Computed values

ScYZn2 (P4/mmm, no. 123) | PET-MAD-S 1.6 (machine-learned potential) | elastic modulus C44: 44.21 GPa | Poisson's ratio from the Hill-averaged bulk and shear moduli: 0.268 | isotropic aggregate V_P: 4.684 km s⁻¹ | polycrystalline transverse sound velocity: 2.638 km s⁻¹ | Debye temperature derived from elastic moduli: 319.0 K
LiNSr2Te (P4/mmm, no. 123) | PBEsol+D3 | elastic modulus C44: 42.05 GPa | Poisson's ratio from the Hill-averaged bulk and shear moduli: 0.194 | isotropic aggregate V_P: 4.825 km s⁻¹ | polycrystalline transverse sound velocity: 2.972 km s⁻¹ | Debye temperature derived from elastic moduli: 344.6 K
Ga2GeMg (P4/mmm, no. 123) | HSE06 | elastic modulus C44: 13.81 GPa | Poisson's ratio from the Hill-averaged bulk and shear moduli: 0.407 | isotropic aggregate V_P: 3.708 km s⁻¹ | polycrystalline transverse sound velocity: 1.470 km s⁻¹ | Debye temperature derived from elastic moduli: 187.8 K
BaNiO8Si2Sr2 (P-3m1, no. 164) | CAM-B3LYP | elastic modulus C44: 56.96 GPa | maximum local spin moment: 1.788 μB | Poisson's ratio from the Hill-averaged bulk and shear moduli: 0.266 | isotropic aggregate V_P: 6.308 km s⁻¹ | polycrystalline transverse sound velocity: 3.563 km s⁻¹ | Debye temperature derived from elastic moduli: 500.2 K
C3Hf2Ta2 (I4/mmm, no. 139) | SevenNet-0 (machine-learned potential) | elastic modulus C44: 68.66 GPa | Poisson's ratio from the Hill-averaged bulk and shear moduli: 0.332 | isotropic aggregate V_P: 5.263 km s⁻¹ | polycrystalline transverse sound velocity: 2.638 km s⁻¹ | Debye temperature derived from elastic moduli: 371.8 K
CuGaAl (F-43m) | HSE06 | elastic modulus C44: 58.93 GPa | Poisson's ratio from the Hill-averaged bulk and shear moduli: 0.283 | isotropic aggregate V_P: 5.271 km s⁻¹ | polycrystalline transverse sound velocity: 2.899 km s⁻¹ | Debye temperature derived from elastic moduli: 382.6 K
C4MoSi2W (P3m1, no. 156) | PET-OMAD-S (machine-learned potential) | elastic modulus C44: 61.88 GPa | Poisson's ratio from the Hill-averaged bulk and shear moduli: 0.331 | isotropic aggregate V_P: 7.012 km s⁻¹ | polycrystalline transverse sound velocity: 3.525 km s⁻¹ | Debye temperature derived from elastic moduli: 522.0 K
CoSiV (F-43m, no. 216) | LDA | elastic modulus C44: 122.7 GPa | Poisson's ratio from the Hill-averaged bulk and shear moduli: 0.275 | isotropic aggregate V_P: 7.880 km s⁻¹ | polycrystalline transverse sound velocity: 4.387 km s⁻¹ | Debye temperature derived from elastic moduli: 626.3 K